rhombohedral BaTiO3 in R3m, -0.8% biaxial strain in the (10-10) plane
functional: GGA-PBE
lowest zone-centre optic mode frequency (negative when imaginary): 156.0 cm⁻¹

TiSiC2 in R3m, -0.8% uniaxial strain along [0001]
functional: r2SCAN+D3(BJ)-ATM
lowest zone-centre optic mode frequency (negative when imaginary): 180.9 cm⁻¹

SrCu2O2 in I41/amd, -0.8% biaxial strain in the (001) plane
functional: GGA-PBE
lowest zone-centre optic mode frequency (negative when imaginary): 56.12 cm⁻¹
one-third of the trace of the high-frequency dielectric tensor: 5.919
long-wavelength index of refraction (isotropic average): 2.433

GaLu<sub>5</sub>Y<sub>2</sub>N<sub>8</sub> in P4/mmm
functional: GGA-PBEsol
lowest zone-centre optic mode frequency (negative when imaginary): -205.7 cm⁻¹

Sr<sub>2</sub>OI<sub>2</sub> in Cmmm
functional: MACE-MPA-0+D3(BJ) (machine-learned potential)
lowest zone-centre optic mode frequency (negative when imaginary): -27.40 cm⁻¹

MoTe<sub>2</sub>, 2D form
functional: r²SCAN
lowest zone-centre optic mode frequency (negative when imaginary): 117.3 cm⁻¹

NbLiKCl<sub>6</sub> in F-43m
functional: SevenNet-l3i5 (machine-learned potential)
lowest zone-centre optic mode frequency (negative when imaginary): -188.0 cm⁻¹

MgKP in P4/nmm
functional: PET-OMat-S (machine-learned potential)
lowest zone-centre optic mode frequency (negative when imaginary): 103.1 cm⁻¹

AlZnLa<sub>6</sub>C<sub>2</sub> in P4/mmm
functional: SevenNet-l3i5 (machine-learned potential)
lowest zone-centre optic mode frequency (negative when imaginary): -54.65 cm⁻¹

GaB<sub>4</sub>N<sub>4</sub>P in R3m
functional: PET-OMat-S (machine-learned potential)
lowest zone-centre optic mode frequency (negative when imaginary): 150.0 cm⁻¹

Ba<sub>2</sub>SbTaO<sub>6</sub> in P4/mmm
functional: PET-OMat-S (machine-learned potential)
lowest zone-centre optic mode frequency (negative when imaginary): -109.7 cm⁻¹

LaH2F in P6/mmm, -3% uniaxial strain along [11-20], other dimensions held
functional: GGA-PBEsol
lowest zone-centre optic mode frequency (negative when imaginary): 38.12 cm⁻¹
one-third of the trace of the high-frequency dielectric tensor: 3.990